formula	case	method	remark	result
bare (001)-oriented monoclinic WO3 surface	ordered monolayer of the amine C4H11N (R-NH2 → RNH2*, R = butyl), 3.69 molecules per nm², 2 per cell	rev-vdW-DF2	this kind of calculation missed its lab check; such tilts were far too large	average tilt of the tails away from the perpendicular to the surface 37 °
InGaZnO4 (amorphous, low density, 4.75 g/cm³)	Zn atom (bonded to 3 O at 1.89 to 1.96 Å), defect-free, quenched sample 2	r²SCAN	such values missed their lab check; a learned potential made the glass	zinc-67 quadrupolar coupling C_Q 50.0 MHz; η_Q 0.46
layered hexagonal (held flat) AlN with B on 4.17% of the cation sites	clamped to the wurtzite phase's (0001) plane at -2% biaxial strain, one quasi-random Al46B2N48 cell	PBEsol	not checked against measurements	ΔE relative to the wurtzite film 542.1 meV per formula unit
hydroxylated α-cristobalite SiO2(101) (single silanols, 4.9 OH/nm²)	Hf atom (in C10H10ClHf; bonded to Cl and 10 C, and to O of the surface) of the adsorbed product of the step O-H* + HfCp2Cl2 → O-Hf(C5H5)2Cl* + HCl, coverage 0.61 per nm²	PBEsol ΔSCF on r2SCAN+rVV10 geometries	its lab check passed, but had no case like this; its calibration, in a metal, may not carry over; the product may have lower forms; less sure for a transition metal in a compound	Hf 4f7/2 BE (vs. E_vac of the adsorbate-free surface, one-point calibration to experiment) 22.05 eV